Calculated properties

When inverse Heusler CoFe2Si is calculated with GGA-PBE, the enthalpy of formation is -0.36 eV atom⁻¹.
We ran r2SCAN+rVV10 on gallium monochloride in Pnma and found that its enthalpy of formation is -0.79 eV atom⁻¹.
We ran HSE on IrAgO2 in R-3m and found that its enthalpy of formation is -0.44 eV atom⁻¹.
We ran GGA-PBE on Mn4Zn3CaO12 in Im-3 and found that its enthalpy of formation is -1.70 eV atom⁻¹.
When BiY3S6 in Pm is calculated with r2SCAN+D4, the enthalpy of formation is -1.89 eV atom⁻¹.
We ran r²SCAN on FeMg3H6 in Cmcm and found that its enthalpy of formation is -0.26 eV atom⁻¹.
When CuTi3 in Pm-3m is calculated with GGA-PBE, the enthalpy of formation is 0.01 eV atom⁻¹.
When Rb3Fe2Br2Cl7 in C2/m is calculated with r2SCAN+U+rVV10, the enthalpy of formation is -1.54 eV atom⁻¹.
When CsB2F7 in C2 is calculated with r²SCAN, the enthalpy of formation is -3.14 eV atom⁻¹.
When Ca2Al2SiO7 in P21 is calculated with r²SCAN, the enthalpy of formation is -3.32 eV atom⁻¹. As measured, Ca2Al2SiO7 (P-421m) has a formation enthalpy of -3989.4 kJ/mol, or -3.4456 eV/atom (298 K).
We ran r²SCAN on Sr2Sb2O3Se2 in C2 and found that its enthalpy of formation is -1.82 eV atom⁻¹.
When ordered Ba0.5Ca0.5NH in I4/mcm is calculated with HSE, the enthalpy of formation is -0.62 eV atom⁻¹.
We ran r²SCAN on Ca2AuIn in Cmcm and found that its enthalpy of formation is -0.56 eV atom⁻¹.
When Pd2TbSi2 in I4/mmm is calculated with GGA-PBE, the enthalpy of formation is -0.94 eV atom⁻¹.
We ran r2SCAN+rVV10 on WNa3KO5 in C2/m and found that its enthalpy of formation is -2.19 eV atom⁻¹.
We ran r2SCAN+U on CrMnI5 in C2/m and found that its enthalpy of formation is -0.67 eV atom⁻¹.
We ran r²SCAN on HfAgF6 in C2/m and found that its enthalpy of formation is -2.97 eV atom⁻¹.
We ran r²SCAN on GaAuTi in F-43m and found that its enthalpy of formation is -0.47 eV atom⁻¹.
When FeO in C2/c is calculated with r²SCAN, the enthalpy of formation is -1.26 eV atom⁻¹. Measurements on FeO (wüstite, Fm-3m) find a formation enthalpy of -272 kJ/mol (298.15 K, actual composition about Fe0.95O).
When Rb3Pd2Au5 in Cmmm is calculated with r²SCAN, the enthalpy of formation is -0.25 eV atom⁻¹.
We ran r2SCAN+rVV10 on RaCrF6 in R-3m and found that its enthalpy of formation is -3.42 eV atom⁻¹.
We ran r2SCAN+rVV10 on ordered Rb0.5Na0.5CuO2 in P21/m and found that its enthalpy of formation is -1.15 eV atom⁻¹.
We ran r2SCAN+rVV10 on Ir2Sr3O9 in C2 and found that its enthalpy of formation is -1.95 eV atom⁻¹.
When MoCa2SrO6 in R3 (non-spin-polarized) is calculated with r²SCAN, the enthalpy of formation is -2.91 eV atom⁻¹.
We ran GGA-PBE on Zn4Na11As3 in P-6m2 and found that its enthalpy of formation is -0.26 eV atom⁻¹.
When ScCuSrSe3 in Cmcm is calculated with r²SCAN, the enthalpy of formation is -1.69 eV atom⁻¹.
When HfTh3O8 in Cmmm is calculated with r²SCAN, the enthalpy of formation is -3.99 eV atom⁻¹.
When lanthanum metaborate in R3 (non-spin-polarized) is calculated with GGA-PBE, the enthalpy of formation is -2.71 eV atom⁻¹.
We ran GGA-PBE on potassium bismuthate in R-3 and found that its enthalpy of formation is -1.17 eV atom⁻¹.
We ran GGA-PBE on LiGeTaO5 in C2/c and found that its enthalpy of formation is -2.31 eV atom⁻¹.
When CoSr3ON2 in P4/mmm is calculated with r²SCAN, the enthalpy of formation is -1.33 eV atom⁻¹.
We ran GGA-PBE on Co11Dy3B4 in P6/mmm and found that its enthalpy of formation is -0.37 eV atom⁻¹.